Computed values

[r2SCAN meta-GGA] cubic La3 O1 Pb1 in Pm3̄m: formation energy = -1.62 eV atom⁻¹